Simulation summary

trigonal Hg₂ZnSe₃ (P3m1, No. 156), (11-20) face, 8.4 Å film | PBEsol | surface energy 0.21 J/m²
PtNiSi (P4/nmm), (001) surface, 12.0 Å film | LDA (remark: doubtful: it includes the strain energy of another functional's geometry) | surface energy 2.09 J/m²